DFT results

Within DFT-PBEsol, LiPd4PBi2 (P4/mmm) is found to have a DOS within ~0.2 eV of EF of 0.617 states/eV per atom.
rhombohedral silver aluminum ditelluride (R3m, No. 160) was studied in rSCAN, where its DOS within ~0.2 eV of EF equals 0.118 states/eV per atom.
Within LAK, orthorhombic NiCuSn2 intermetallic (Pmma, No. 51) is found to have a DOS within ~0.2 eV of EF of 0.393 states/eV per atom.
Within vdW-DF-cx, BaAl2 (Fd-3m) is found to have a DOS within ~0.2 eV of EF of 0.565 states/eV per atom, a VRH shear modulus G of 32.95 GPa, a Young's modulus E in the Hill approximation of 79.70 GPa, a C11 of 88.55 GPa, a C12 of 24.26 GPa and a C44 of 33.50 GPa.
Within DFT-PBEsol, MgAgZn2 (Fm-3m) (at 4 GPa) is found to have a DOS within ~0.2 eV of EF of 0.226 states/eV per atom and an average band velocity magnitude at EF of 12.78 10⁵ m/s.
AuAg2In2 (Aea2) was studied in DFT (LDA), where its DOS within ~0.2 eV of EF equals 0.373 states/eV per atom.
monoclinic GeSi3C3Sn (Cm, No. 8) (biaxial ε∥ = +2.25%, (001) plane) was studied in DFT (LDA), where its DOS within ~0.2 eV of EF equals 0.072 states/eV per atom.
Within optB88-vdW, SnSSe (R3m) is found to have a DOS within ~0.2 eV of EF of 0.409 states/eV per atom, an average band velocity magnitude at EF of 5.441 10⁵ m/s, a C11 of 84.72 GPa, a C12 of 37.29 GPa, a C13 of 31.13 GPa and a C33 of 73.35 GPa.